r²SCAN predicts that Ga4 Mg1 O8 Tl1 (F-43m, cubic) has a compression modulus of 170 GPa.
r²SCAN gives Bi2 S2 Se1 (Pnma, orthorhombic) a compression modulus of 22 GPa.